Calculated properties

| crystal | symmetry | method | high-frequency dielectric constant | optical index n | birefringence Δn | below-bandgap Fresnel reflectance | optical polarizability [Å³ per formula unit] |
|---|---|---|---|---|---|---|---|
| Zn2Si2SbAs3 | C2 | hybrid DFT (HSE06) | 11.1 | 3.34 | 0.087 | 0.290 | 33.7 |